Computed values

crystal, space group, functional, result
NaSbSe2, R-3m, r2SCAN, energy above competing phases 33 meV/atom
Ti3Mn4Os2Si3, Imm2, PBE, largest atomic moment 1.33 μB; magnetisation 0.29 T; size of the spin polarisation at Fermi level 84 %; lead of parallel spins over the best other order 13 meV per magnetic atom
Ge9As2Te9, Cm, PBEsol, magnetic moment 0.00 μB/atom
As2O2S, Pmn21, HSE06, calculated band gap 3.48 eV